Simulation summary

With transition-state theory on RPBE//r2SCAN+rVV10, we obtain for the etch step (*Ge)2(*GeH)Ge(SH) + H2O(g) → (*Ge)2(*GeH)Ge(OH) + H2S(g) (H2O replacing SH) on (2×1)-reconstructed Ge(100) with SH/H-capped dimers (one of each per dimer), every SH on the same side of the row (at a site where one Ge atom starts bonded to S at 2.26, Ge at 2.45, Ge at 2.46, Ge at 2.50 Å, 1.28 nm² cell) (remark: r2SCAN+rVV10 missed its lab check on barriers) a log10 of the rate of passing over the activation barrier in s⁻¹ per available site, gas reactant at 1 Torr, 25 °C of -20.5, a log10 of the rate of passing over the activation barrier in s⁻¹ per available site, gas reactant at 1 Torr, 250 °C of -10.9 and a log10 of the rate of passing over the activation barrier in s⁻¹ per available site, gas reactant at 1 Torr, 600 °C of -5.7.

Calculations on the reaction O-ZnCl* + H → O-Zn* + HCl (ligand's removal by a hydrogen atom; following O-H* + ZnCl2 → O-ZnCl* + HCl; the grafted Zn is bonded to one O and one OH of the surface) on α-cristobalite SiO2(101) with 4.9 single silanols per nm² (1.63 nm² cell) with transition-state theory on RPBE//r2SCAN+rVV10 (remark: not checked against measurements) yield a log10 of the gas-surface reaction rate in s⁻¹ per free site at a reactant gas pressure of 1 Torr and 100 °C of 1.4, a log10 of the gas-surface reaction rate in s⁻¹ per free site at a reactant gas pressure of 1 Torr and 200 °C of 2.3, a log10 of the gas-surface reaction rate in s⁻¹ per free site at a reactant gas pressure of 1 Torr and 300 °C of 2.8 and a log10 of the gas-surface reaction rate in s⁻¹ per free site at a reactant gas pressure of 1 Torr and 400 °C of 3.2.